When the gas-phase reaction Zr(N(CH3)2)4 + Si(OH)(NH2)3 → Zr(OSi(NH2)3)(N(CH3)2)3 + HN(CH3)2 (second reactant: a molecular model of a silanol on nitride; surface modeled: silicon nitride) is calculated with PBE0-D3(BJ)//ωB97X-D3(BJ) (remark: not checked against measurements; the new group bends back onto the metal, which a surface may not allow), the reaction enthalpy ΔHr (298 K) is -84.8 kJ/mol.
When adsorbed atomic F on an unpassivated amorphous InGaZnO4 surface (at an adsorbate coverage of 0.86 per square nanometre) is calculated with r2SCAN+rVV10 (remark: one small patch, and a learned potential made the glass), the shortest adsorbate–surface F–Ga distance is 1.80 angstrom.
When a Ga atom (bonded to 4 O; 3.04 Å from the defect) at interstitial H (charge -1; as H on metal; nearest metals Ga at 1.8 Å, In at 2.0 Å, In at 2.7 Å, In at 3.0 Å and Ga at 3.0 Å) in amorphous InGaZnO_x (In/Ga/Zn molar ratio 2/2/1) is calculated with DFT-r2SCAN (remark: such values missed their lab check; a learned potential made the glass; usually not the lowest form at this charge; the sign means little, as η is near 1), the ⁷¹Ga quadrupole coupling C_Q (eQV_zz/h) is -13.9 MHz and the ηQ is 0.98.
We ran transition-state theory on HSE06-D3(BJ)//r2SCAN+rVV10 on C6H6 adsorbed on a-Si3N4 slab terminated by NH2 (4.3 nm⁻²) and NH (4.3 nm⁻²) (A = 1.16 nm² per cell) (remark: not checked against measurements; one patch of a glass that a learned potential made; the slab has a lower form) and found that its kB T² d ln k_des/dT for molecular desorption at 250 °C is 0.52 eV, its log10 k_des (k_des in s⁻¹) for desorption of the intact molecule at 150 °C is 8.8, its log10 k_des (k_des in s⁻¹) for desorption of the intact molecule at 250 °C is 10.0, its log10 k_des (k_des in s⁻¹) for desorption of the intact molecule at 350 °C is 10.8 and its log10 k_des (k_des in s⁻¹) for desorption of the intact molecule at 450 °C is 11.3.
We ran RPBE-D3//r2SCAN+rVV10 on SnCl2/hydroxylated α-Al2O3(0001), bridging OH density 15.3 nm⁻² (molecular adsorption, coverage 0.73 nm⁻²) (remark: not checked against measurements) and found that its adsorption energy (negative if bound) is -1.67 eV.
We ran r2SCAN+rVV10 on the etch step (*Ge)(*GeH)(*Si)SiF + HF(g) + H2O(g) → (*GeH)(*Si)SiF2 + *GeH + H2O(g) (HF breaking the Si-Ge back bond, with H2O as the proton's relay) on Si0.5Ge0.5(100)-2×1 with one H saturating the dangling bond of each dimer atom (scission of the 2.39 Å bond at the Si center initially coordinated by one F (1.61 Å), one Si (2.36 Å) and two Ge (2.39, 2.46 Å), 1.22 nm² cell) (remark: not checked against measurements; one random arrangement of the alloy) and found that its coadsorption energy E_coads of both reactant molecules (negative = bound) is -0.92 eV, its ΔE_rxn with reactants and products at infinite separation is -0.71 eV, its relative energy of the adsorbed product state (separated reactants = 0) is -1.07 eV and its desorption energy of the gas-phase product is 0.37 eV.
We ran scalar-relativistic ωB97M-V on a pair of neutral Cu and Rb atoms in vacuum (lowest-energy electronic solution found, vs. two non-interacting atoms) (remark: not checked against measurements) and found that its interatomic potential at 1.2 Å is 45.56 eV, its interatomic potential at 1.3 Å is 29.33 eV, its interatomic potential at 1.4 Å is 18.86 eV, its interatomic potential at 1.5 Å is 12.08 eV, its interatomic potential at 1.6 Å is 7.698 eV and its interatomic potential at 1.8 Å is 2.945 eV.
When Zn and Ti co-doped wurtzite AlN (8.33% and 8.33% of cation sites, respectively) ((0001) growth plane, -2% biaxial strain, one quasi-random Al40Zn4Ti4N48 simulation cell, free of domain walls) is calculated with DFT-PBEsol (remark: not checked against measurements), the elastic constant C11 is 376 GPa, the elastic constant C12 is 165 GPa, the elastic constant C13 is 120 GPa, the elastic constant C33 is 360 GPa and the elastic constant C44 is 90 GPa.
We ran ωB97M-V//PBE0-D3(BJ) on the gas-phase reaction SiF4(py) → SiF4 + pyridine (py: pyridine) (remark: not checked against measurements) and found that its bond strength as the dissociation enthalpy at T = 298 K is 40.7 kJ/mol, its ΔG (298 K, 1 bar) is -3 kJ/mol, its ΔG (500 K, 1 bar) is -35 kJ/mol and its ΔG (700 K, 1 bar) is -66 kJ/mol.
When W (tungsten) [Im-3m, No. 229] (under (110)[1-10] shear, all other stress components relaxed) is calculated with RPBE, the true shear stress at a shear strain of 17.5% is 17.8 GPa, the true shear stress at a shear strain of 19.2% is 17.4 GPa and the true shear stress at a shear strain of 21% is 16.5 GPa.
We ran DFT-r2SCAN on the nearest metal to an H on metal at an O vacancy holding one H (charge +1) in amorphous InGaZnO_x (In/Ga/Zn molar ratio 2/1/2) (remark: such values missed their lab check; a learned potential made the glass; some sites include a lasting rearrangement of the glass) and found that its magnitude of the ⁶⁷Zn quadrupole coupling constant C_Q, averaged over 4 sites where the metal is Zn is 22.0 MHz, its smallest absolute ⁶⁷Zn quadrupole coupling constant C_Q among 4 sites occupied by Zn is 16.3 MHz, its ⁶⁷Zn C_Q magnitude (max of 4 Zn sites) is 27.7 MHz and its spread (1 s.d.) in the absolute value of the nuclear quadrupole coupling constant C_Q of ⁶⁷Zn among 4 sites where the atom is zinc is 4.7 MHz.
We ran DFT-PBEsol on anatase TiO2 with 1 Te for Ti in 8 formula units (stress-free, space group Cm, the ideal anatase cell's axes a ≤ b) (remark: not checked against measurements; functionals disagree on whether it's polar; includes local shifts around the defects) and found that its average Ti polar off-centering along a is 0.000 angstrom, its site-averaged Ti polar displacement δb is 0.027 angstrom and its mean polar displacement Δ_Ti along c is 0.003 angstrom.
When MoO2(acac)2 adsorbed on Mo(110) (acac: acetylacetonate) is calculated with RPBE//rev-vdW-DF2 (remark: the same calculation in rev-vdW-DF2 missed its lab check; some starts fell apart, so it may be short-lived), the adsorption energy E_ads (negative = bound) is -2.74 eV and the formation energy w.r.t. Mo(s) + CH4(g) + H2O(g) + H2(g) is 9.52 eV.
We ran DFT-PBEsol on pseudomorphic Os on Au(110) (remark: the same calculation in r2SCAN+rVV10 missed its lab check on wetting; includes a change of the substrate itself) and found that its energy per atom to add ML 1, referenced to strain-free bulk metal (negative if wetting) is 3.16 eV, its layer 2 addition energy per atom, relative to the equilibrium bulk metal is -0.09 eV, its energy per unit area to cover the bare substrate with one monolayer taken from the bulk metal is 4.30 J m-2, its cohesive energy per atom of the first monolayer on the substrate, including film–substrate bonding, vs. free atoms (positive = bound) is 6.30 eV and its energy change per atom on swapping the first monolayer with the substrate's outermost layer is -0.77 eV.
We ran optB88-vdW//r2SCAN+rVV10 on the reaction Hf(NMe2)4 → Hf(NMe2)3* + NMe2* (Hf(NMe2)4 = tetrakis(dimethylamido)hafnium) at a full inhibitor layer of diethyl sulfide (bound by Et2S → C4H9S* + ½ H2; 2.7 per nm²) on bare Cu(111) surface (A = 1.48 nm² per cell) (remark: not checked against measurements; a product has no bond to the surface, and might desorb; the inhibitors move aside, over an unknown barrier) and found that its reaction energy to the adsorbed products, relative to the separated reactants is 0.11 eV.
We ran PBEsol + non-self-consistent spin-orbit coupling on rescaled r2SCAN geometries on a free-standing 0.19 nm thick (0001) film of Pd2Si [P-62m] (1 atomic layer, both faces Pd/Si-terminated and cut 1.75 Å above the next Pd/Si layer) and found that its N(EF) is 0.583 states/(eV atom).
We ran PBE0-D3(BJ)//ωB97X-D3(BJ) on gaseous SnMeF2 (name: difluoro(methyl)tin) (remark: not checked against measurements) and found that its IE_v is 9.33 eV, its adiabatic ionization energy is 8.35 eV, its vertical EA is 2.24 eV, its adiabatic electron affinity (AEA) is 2.75 eV and its vertical detachment energy (VDE) of the anion is 3.05 eV.
We ran DFT-r2SCAN on the titanium–vacancy pair moving on the gallium sublattice in GaP (gallium(III) phosphide) (path: the lowest for long-range travel, charge -2) (remark: not checked against measurements) and found that its Em(ΔV/V0 = -1.5%, hydrostatic strain) is 1.964 eV, its Em(ΔV/V0 = +1.5%, hydrostatic strain) is 1.956 eV, its migration energy at -2% biaxial strain in the (001) plane for the most favorable orientation is 1.843 eV, its migration energy at +2% biaxial strain in the (001) plane for the most favorable orientation is 1.836 eV, its migration energy at -1% strain under uniaxial stress along [110], most favorable orientation is 1.930 eV and its migration energy at +1% strain under uniaxial stress along [110], most favorable orientation is 1.932 eV.
When the intermediate in the aqueous oxidation of the Si-Si bond of Si(SiH3)(SnH3)(OH)-SiH3 (a cluster model of SiGeSn) by peracetic acid (3 further explicit waters, etchant at 1 mol/L, multistep oxidation; at this point: adduct) is calculated with ωB97M-V/SMD//B3LYP-D4, the Wiberg bond index of the Si–Si bond to the leaving group is 0.94, the IAO charge on the central Si atom is 0.84 e and the leaving Si atom charge (IAO) is 0.34 e.
When TiCl4 on clean Ni(111) (molecular adsorption, coverage 1.20 nm⁻²) is calculated with vdW-DF2 (remark: the same calculation in r2SCAN+rVV10 missed its lab check; at best metastable, as a reacted form is lower in r2SCAN+rVV10), the adsorption energy (negative if bound) is -0.88 eV.
When the conversion of adsorbed Al(CH3)2 and adsorbed ScBr3 into adsorbed Al(CH3)2Br and adsorbed ScBr2 on Al/Sc-terminated Al3Sc(111) is calculated with harmonic transition-state theory on rev-vdW-DF2 (remark: this method missed its lab check on barriers; the saddle is only one stage's, and another may be higher; a lower path, on which other bonds change too, may exist; DFT didn't follow the whole path), the base-10 logarithm of the per-site forward rate constant in s⁻¹ at 200 °C and unit coverages is 0.4, the base-10 logarithm of the per-site forward rate constant in s⁻¹ at 300 °C and unit coverages is 2.5, the base-10 logarithm of the per-site forward rate constant in s⁻¹ at 400 °C and unit coverages is 3.9 and the lg(k_rev/s⁻¹) at 300 °C, site-normalised, unit coverages is 10.3.
We ran detailed balance with unit sticking on r2SCAN+rVV10//rev-vdW-DF2 on SiH2I2 adsorbed on Mo/Si-terminated tetragonal MoSi2(110) (remark: the same calculation in rev-vdW-DF2 missed its lab check on binding energies) and found that its log10 k_des (s⁻¹) at 200 °C is -12.1, its log10 k_des (s⁻¹) at 300 °C is -7.0 and its log10 k_des (s⁻¹) at 400 °C is -3.6.
We ran ωB97M-V//r2SCAN+rVV10 on CoCp(CO)2 adsorbed on Ge(100)-(2×1), with one H on each dimer atom (coverage 0.78 per nm², intact) (remark: not checked against measurements) and found that its adsorption energy (negative if bound) is -0.52 eV.
We ran DFT-HSE06 on a Si atom (bonded to 4 Si at 2.39 to 2.55 Å; 0.8 Å from the defect's centre; 4.2 Å into the Si from the interface) at a Si vacancy (charge -1; spin moment 1 μB; 4.8 Å into the Si from the interface) in a stack of SiO2 film on the Si(001) substrate in model 3 (remark: one small model of the interface; atoms move off their sites) and found that its IAO partial charge on Si in the ground state is 0.09 e.
We ran r2SCAN+rVV10 on m-phase ZrO2 (P21/c), Si dopant at 3.12% of cation sites, non-charge-compensated O vacancies at 3.12% of O sites (zero stress, one Zr31SiO62 special quasirandom structure (SQS)) (remark: not checked against measurements) and found that its smallest pseudocubic lattice constant is 5.132 angstrom, its middle pseudocubic lattice parameter is 5.209 angstrom and its length of the longest pseudocubic cell edge is 5.297 angstrom.
We ran ωB97M-V//ωB97X-D3(BJ) on the gas-phase dissociation GeHMe3 → GeMe3 + H (remark: not checked against measurements) and found that its bond dissociation energy at 0 K is 3.61 eV.
We ran ωB97M-V//ωB97X-D3(BJ) on the gas-phase silylation reaction IrH(CO)4 + Si2H6 → Ir(SiH3)(CO)4 + SiH4 and found that its Eckart tunnelling factor κ at 100 °C for the highest TS is 1.5, its Eckart tunnelling factor κ at 200 °C for the highest TS is 1.3, its Eckart tunnelling factor κ at 300 °C for the highest TS is 1.2 and its Eckart tunnelling factor κ at 400 °C for the highest TS is 1.1.
When the initial uptake of (cyclopentadienyl)tris(dimethylamido)hafnium after the inhibitor acetic acid (100 Pa; a layer with a one-molecule gap in each cell wherever it stays) on W(110) (clean) vs. a-SiO2 (4.1 OH nm⁻²) (P_prec = 10 Pa) is calculated with transition-state theory on optB88-vdW//r2SCAN+rVV10 (no better than guessing on published processes) (remark: r2SCAN+rVV10 missed its lab check on sticking probabilities; first steps on ideal surfaces, not a film's selectivity; one patch of a glass that a learned potential made; the slab has a lower form; this approach missed its lab check on selectivity; uptake on SiO2 is rough; uptake on W(110) may be too low), the log10 of the W(110)/SiO2 uptake rate ratio at 150 °C is -29.2.
When gaseous RhH(PF3)⁺ (doublet, cation of: hydrido(trifluorophosphine)rhodium) is calculated with ωB97X-D3(BJ), the q_Hirshfeld(Rh) is 0.62 e, the q_Hirshfeld(H) is 0.02 e, the q_Hirshfeld(PF3) is 0.37 e, the Hirshfeld ρs(Rh) is 0.96, the Hirshfeld ρs(H) is -0.01 and the Hirshfeld spin population on the trifluorophosphine ligand is 0.04.
When Fe:ZrO2 in the antipolar Pbca phase, 12.5 cation% Fe, with compensating V_O on 3.12% of O sites (zero stress, one Zr28Fe4O62 special quasirandom structure (SQS)) is calculated with r2SCAN+rVV10 (remark: not checked against measurements), the relative energy with respect to the ferroelectric Pca2_1 phase is 6.0 meV per formula unit.
We ran RPBE//rev-vdW-DF2 on Si2* dissociation into 2 Si* on the Al/Ni-terminated NiAl(110) surface (remark: not checked against measurements) and found that its ΔEr (each adsorbed species calculated separately) is 0.34 eV.
When Sc-substituted polar orthorhombic HfO2 with Sc on 6.25% of cation sites and 1.56% of the O sites vacant to compensate it ((001) thin film under +2% epitaxial strain, equal biaxial, one Hf30Sc2O63 SQS supercell, single-domain, Cartesian 1 along the longest lattice vector of the polar cell, 3 along +P with fluorite as the zero of polarization) is calculated with r2SCAN+rVV10 (remark: not checked against measurements), the elastic constant C11 is 276 GPa, the elastic constant C22 is 376 GPa, the elastic constant C33 is 367 GPa, the elastic constant C23 is 112 GPa, the elastic constant C13 is 78 GPa and the elastic constant C12 is 86 GPa.